First-principles data

r2SCAN gives hexagonal RuNi5Cu2 (#187) a volume per atom of 11 A^3/atom.

PBEsol predicts that monoclinic K2SnSeTe (#11) ([010] axis strained uniaxially by +2.25%) has a volume per atom of 38 A^3/atom.